compound  case  method  remark  result
α-cristobalite SiO2(101) with 4.9 single silanols per nm²  band of the O-H stretch of weakly hydrogen-bonded OH bonded to Si (2 modes per cell) at the reacting site after the step O-SiMe3* + HfCl4 → O-HfCl3* + SiMe3Cl (earlier: SiMe3(NMe2) binds at O-H and loses NMe2 as HNMe2), 1.6 nm² cell  PBEsol  not checked against measurements; the product may have lower forms  I_IR per cell (E ⊥ surface) 140 km/mol
Ru(0001) + 1/4 ML O (hcp hollows, 2×2)  band of the bend of CH bonded to two C and Pt (the 4th highest in wavenumber of 5 such; 3 modes per cell) at the reacting site after the step Pt(MeCp)Me3 → C9H15Pt* + H* (Pt(MeCp)Me3 dissociates at a C-H bond of the ring's methyl), slab model with a cell area of 1.0 nm²  PBEsol  not checked against measurements; the product may have lower forms  I_IR per cell (E ⊥ surface) 4.6 km/mol
hydroxylated monoclinic HfO2(-111), with 2.3 terminal OH and 2.3 bridging OH per nm²  band of the Ru-O stretch of OH bonded to Hf and Ru (mixed with the bend of OH bonded to Hf and Ru; one mode per cell) at the reacting site after the step O-H* + Ru(EtCp)(dmpd) → O-Ru(EtCp)* + Hdmpd (dmpd = 2,4-dimethylpentadienyl), 1.3 nm² cell  r2SCAN+rVV10  not checked against measurements; the product may have lower forms; less sure, as it couples to atoms that were held  I_IR per cell (E ⊥ surface) 7.4 km/mol
bare Ir(111)  band of the C-H stretch of CH3 bonded to N (the lower in wavenumber of 2 such; 2 modes per cell) at the reacting site before the step SiMe3* → SiMe2* + Me* (earlier: SiMe3(NMe2) dissociates at its bond to NMe2), 1.0 nm² cell  r2SCAN+rVV10  not checked against measurements  I_IR per cell (E ⊥ surface) 2.9 km/mol
Si(100)-(2×1), with one H on each dimer atom  band of the bend of BH bonded to B and Si (mixed with the torsion of BH2 bonded to B; wag of BH2 bonded to B; the lower in wavenumber of 2 such; one mode per cell) at the reacting site after the step Si-H* + B2H6 → Si-B2H5* + H2, 1.2 nm² cell  PBEsol  not checked against measurements; the product may have lower forms; rough, from few k-points  integrated IR absorption intensity per cell, summed over both in-plane polarisations 0.4 km/mol
hydroxylated α-Al2O3(0001), with 15.3 bridging OH per nm²  band of the bend of OH bonded to two Al (mixed with the bend of OH bonded to two Al and Ti; the 2nd highest in wavenumber of 3 such; one mode per cell) at the reacting site after the step O-SiMe3* + TiCl4 → O-TiCl3* + SiMe3Cl (earlier: SiMe3(NMe2) binds at O-H and loses NMe2 as HNMe2), 1.4 nm² cell  r2SCAN+rVV10  not checked against measurements; the product may have lower forms; less sure, as it couples to atoms that were held  I_IR per cell (E ⊥ surface) 25 km/mol
bare (110)-oriented Mo  band of the bend of CH bonded to two C and Mo (the lower in wavenumber of 2 such; one mode per cell) at the reacting site before the step C5H5* + H* → CpH (earlier: CpH dissociates at a bond to H), slab model with a cell area of 1.1 nm²  PBEsol  not checked against measurements  I_IR per cell (E ⊥ surface) 7.1 km/mol
β-Si₃N₄(0001) functionalized with NH₂ at 6.0/nm² and NH at 6.0/nm²  band of the scissor of NH2 bonded to Si (2 modes per cell) at the reacting site after the step N-H* + Si(nPr)(OMe)3 → N-Si(nPr)(OMe)2* + MeOH, slab model with a cell area of 1.5 nm²  rev-vdW-DF2  not checked against measurements; the product may have lower forms  I_IR per cell (E ⊥ surface) 24 km/mol
AlN(0001) with 0.75 ML NH₂ and 0.25 ML NH₃ on the top-layer Al atoms  band of the wag of NH2 bonded to Al (mixed with the rock of NH2 bonded to Al; the 2nd highest in wavenumber of 4 such; 2 modes per cell), slab model with a cell area of 1.0 nm²  r2SCAN+rVV10  not checked against measurements; the slab has an unscreened polarization field  I_IR per cell (E ⊥ surface) 0.1 km/mol
amorphous InGaZnO₄ surface model (OH coverage = 6.9 nm⁻²)  band of the Al-Cl stretch of Cl bonded to Al (one mode per cell) at the reacting site before the step O-H* + O-AlCl2* → (O)2AlCl* + HCl (earlier: AlCl3 monomer binds at O-H and loses Cl as HCl), slab model with a cell area of 1.2 nm²  PBEsol  not checked against measurements; one small patch, and a learned potential made the glass; other bonds also changed, which the equation doesn't show  I_IR per cell (E ⊥ surface) 39 km/mol
ZrO₂(001) (monoclinic, hydroxylated, 7.5 bridging OH/nm²)  band of the bend of OH bonded to Hf and two Zr (mixed with the bend of OH bonded to two Zr; the higher in wavenumber of 2 such; one mode per cell) at the reacting site after the step O-H* + HfCl4 → O-HfCl3* + HCl, slab model with a cell area of 1.1 nm²  PBEsol  not checked against measurements; the product may have lower forms; rough, from few k-points  integrated IR absorption intensity per cell, summed over both in-plane polarisations 130 km/mol